formula; symmetry; system; functional; result
LiHg2InTe4; I-42m, tetragonal; -; r2SCAN+rVV10; volume 33.6 Å³ per atom
Pb2CdS2F2; P42/nmc, tetragonal; -; G₀W₀@r2SCAN (with r2SCAN's spin-orbit coupling added); "calculated least direct gap by G0W0 with spin-orbit coupling 3.19 eV; calculated excess of the least direct gap over the band gap by G0W0 with spin-orbit coupling 0.39 eV"
Rb2CdZnH2Te2; P21/m, monoclinic; -; an optimally tuned hybrid (PBE-based, with a spin-orbit correction); calculated excess of the least direct gap over the band gap, by the optimally tuned hybrid 0.03 eV
NbPt3; I4/mmm, tetragonal; -; r2SCAN; "density 18.01 g/cm³; cohesive energy 6.58 eV/atom; states at Fermi level 0.487 per eV per atom"
Nb8O; Fmmm, orthorhombic; (0 0 1) slab; r2SCAN; surface energy 2.25 J/m²
Ir2SiO6; Cmmm, orthorhombic; -; HSE06; net magnetic moment 0.11 μB per atom
KScSeS; R3m, rhombohedral; -; HSE06+D3; "calculated least direct gap 3.28 eV; calculated band gap with spin-orbit coupling 2.19 eV; density 3.49 g/cm³; energy above competing phases 6 meV/atom"
Na3La4AgTe8; R3m, rhombohedral; -; HSE06; calculated band gap with spin-orbit coupling 1.57 eV
Ti2AsH; Cmcm, orthorhombic; -; r2SCAN; calculated band gap 0.00 eV
CaFe2B4; Immm, orthorhombic; -; r2SCAN; volume 10.2 Å³ per atom
CaTeO4 (calcium tellurate); Pbcn, orthorhombic; -; r2SCAN; formation energy -1.96 eV per atom
Rb2CuNbOTe3; P21/c, monoclinic; antimony incorporated on the tellurium sublattice; the study of a defect (r2SCAN, against HSE06's band edges, with one trapped carrier's self-interaction removed); dopant's formation energy in mid-gap 1.37 eV